Calculated properties

At the HSE level, tetragonal Rb₂ZnH₄ [I4/mmm, No. 139] (remark: doubtful) shows a hole mass (harmonic mean over directions) of 0.521 m_e.